First-principles data

MnCu3Zn4 (#123), (100) plane strained biaxially by -1.5%
functional: DFT-r2SCAN
magnetic moment: 0.46 Bohr magnetons per atom

CoCu2 (#11)
functional: BEEF-vdW
remark: not the ground state
magnetic moment: 0.00 Bohr magnetons per atom

Co6PdNi (#25)
functional: DFT (LDA)
magnetic moment: 1.32 Bohr magnetons per atom

Ti3VCrN5 (R3m)
functional: TM
magnetic moment: 0.21 Bohr magnetons per atom

Mo2V2STe7 (#156), +1% uniaxial deformation along [0001]
functional: r2SCAN+D3(BJ)
magnetic moment: 0.17 Bohr magnetons per atom

Nb2Co3Zn2 (#166), moments aligned ferromagnetically
functional: DFT-PBEsol
magnetic moment: 0.11 Bohr magnetons per atom

Cr2CoGe (#216)
functional: DFT-r2SCAN
remark: doubtful
magnetic moment: 0.26 Bohr magnetons per atom

TiMn2Al (P4/mmm)
functional: PBEsol+SOC
magnetic moment: 0.73 Bohr magnetons per atom

Hf2VS4Se2 (#156), keeping the Mo2VS4Se2 lattice
functional: r2SCAN+D3(BJ)
magnetic moment: 0.11 Bohr magnetons per atom

La2FeIr4Pb3 (#115)
functional: DFT-PBEsol
magnetic moment: 0.30 Bohr magnetons per atom

LiSc2OsO6 (#14)
functional: r2SCAN-L
magnetic moment: 0.30 Bohr magnetons per atom

Co2CuAl4 (#12)
functional: MS-B86bl
magnetic moment: 0.28 Bohr magnetons per atom